Simulation summary

Cu2ZrBi2 [P-3m1] by HSE12 => volume per atom 23.9 A^3/atom